First-principles data

SrCaAl4O8 [#44], neutral Al_{i} defect, 42-atom supercell by MS1 => calculated largest spacing between adjacent energy levels near the Fermi level 2.194 eV, calculated E_LUMO − E_HOMO 1.240 eV
AgNCO [#148], neutral Vac_{O} defect, 24-atom supercell by DFT-HSE06 => calculated largest spacing between adjacent energy levels near the Fermi level 4.080 eV, calculated E_LUMO − E_HOMO 4.080 eV